Computed values

Task: estimate the LDA (VWN) result for Co2Sn3Pb [Pn-3m] (remark: doubtful).
Answer: N(E) within ~0.4 eV of EF 0.710 states/eV per atom

Task: estimate the rev-vdW-DF2 result for GeSi4C2 [R3m] ((0001) plane strained biaxially by +1.5%).
Answer: N(E) within ~0.4 eV of EF 0.153 states/eV per atom

Task: estimate the DFT (PBEsol) result for SrCa3V2O8 [Amm2].
Answer: N(E) within ~0.4 eV of EF 0.290 states/eV per atom, spin polarization around the Fermi energy 64.17 % and max. atomic spin moment ms 0.701 μ_B

Q: What does HSE06 hybrid DFT give for Hf8Ru3Pd [P4/mmm]?
A: The N(E) within ~0.4 eV of EF is 0.673 states/eV per atom.

Task: estimate the r2SCAN meta-GGA result for WMo4Si3 [I4/mcm] ([100]–[001] shear strain: +0.75%).
Answer: N(E) within ~0.4 eV of EF 0.616 states/eV per atom, total energy per atom referenced to zero strain 0.273 meV per atom and σ_shear 0.834 GPa

Q: What does SCAN give for ScB12 (scandium dodecaboride) [Fm-3m] (at 1.5 GPa)?
A: The N(E) within ~0.4 eV of EF is 0.077 states/eV per atom.

Task: estimate the vdW-DF-cx result for Pb3Ag2Zn2P4 [P-3m1] (lattice parameters set to Ca3Ag2Zn2P4 values).
Answer: N(E) within ~0.4 eV of EF 0.136 states/eV per atom

Task: estimate the rev-vdW-DF2 result for TaMn2S6 [C2/m] (ferromagnetic (010) sheets with alternating magnetization).
Answer: N(E) within ~0.4 eV of EF 0.442 states/eV per atom, max. atomic spin moment ms 2.419 μ_B and total energy relative to the ferromagnetically initialized calculation 24.29 meV per Mn atom

Task: estimate the vdW-DF result for Cr3WB4 [Pc] (+2.4% biaxial strain in the (001) plane).
Answer: N(E) within ~0.4 eV of EF 0.626 states/eV per atom

Task: estimate the DFT (PBEsol) result for FeCo3Si2 [C2/m] (C2/m order with 41% unlike pairs).
Answer: N(E) within ~0.4 eV of EF 1.065 states/eV per atom, spin polarization around the Fermi energy -28.02 %, max. atomic spin moment ms 1.159 μ_B and energy per atom referenced to the C2/m-ordered phase with 47% unlike pairs 43.11 meV per atom

Q: What does r2SCAN meta-GGA give for TaNb5W4Mo2 [I4mm]?
A: The N(E) within ~0.4 eV of EF is 0.717 states/eV per atom.

Task: estimate the DFT (PBEsol) result for Co6Fe3Al2In [Immm].
Answer: N(E) within ~0.4 eV of EF 0.496 states/eV per atom, spin polarization around the Fermi energy -10.87 % and max. atomic spin moment ms 2.784 μ_B